Computed values

- TiSi–Si (001) interface, with segregated F: r²SCAN interface energy 0.80 J/m²
- YScO$_{3}$ (001) on top of Ag (110): r²SCAN+rVV10 (remark: this method missed its lab check) static permittivity of the film along the normal 24.0
- CsPbCl$_{3}$ (110) on a La$_{2}$Hf$_{2}$O$_{7}$ (110) substrate: r²SCAN+rVV10 with HSE06 band edges valence offset (film less substrate) 2.17 eV
- amorphous La$_{0.6}$Ta$_{0.4}$O$_{1.16}$N$_{0.5}$/4H-SiC insulator-semiconductor interface: r²SCAN with hybrid band edges (remark: a learned potential made the glass; this method failed a lab check: barrier for electrons) electron barrier -0.074 eV
- BaMg$_{2}$Bi$_{2}$ (10$\bar{1}$1) on top of SrMg$_{2}$Sb$_{2}$ (10$\bar{1}$1): r²SCAN+rVV10 work of separation 1.03 J/m², shortest distance across 2.85 Å, interface dipole -0.06 eV
- Pt$_{3}$Sn (111) bonded to Pd-terminated PdCoO$_{2}$ (0001): r²SCAN+rVV10 work of separation 4.09 J/m², contact angle 0 degrees, spacing 2.26 Å
- Si/Si0.28125Ge0.71875 on Si(110): HSE06 + SOC electron barrier from the first layer into the second 0.122 eV, hole barrier from the first layer into the second -0.776 eV, calculated first layer's gap 1.123 eV, calculated second layer's gap 0.469 eV
- amorphous Ge$_{0.7}$Si$_{0.3}$O$_{2}$/4H-SiC insulator-semiconductor interface: r²SCAN (remark: a learned potential made the glass) insulator density 3.104 g/cm³, insulator's optical permittivity 2.358